Calculated properties

| Crystal | Space group | Case | Theory | Result |
|---|---|---|---|---|
| AsNb4P5Ta2 | Cm | +1% uniaxial strain along [001] | DFT-PBE | largest P–ligand distance in the first coordination shell 2.575 Å; mean lateral strain ε_lat -0.347 % |
| GeP4Si2 | P2_1/m | -2.4% biaxial strain in the (100) plane | DFT-PBEsol | largest P–ligand distance in the first coordination shell 2.369 Å; strain along the (100) plane normal 3.338 % |
| BFeNiP | Pm | at 8 GPa | DFT-PBEsol | largest P–ligand distance in the first coordination shell 2.320 Å; volumetric change -3.055 % |
| AsNb2P | Imm2 | -0.75% biaxial strain in the (001) plane | DFT (LDA) | largest P–ligand distance in the first coordination shell 2.520 Å; strain along the (001) plane normal 0.754 % |